## HgCdSTe(11-20) surface [No. 156], 8.7 Å thick film
HSE results
calculated Eg (direct): 1.841 eV

## HfTiO4 [P-421m]
HSEsol results
calculated Eg (direct): 4.067 eV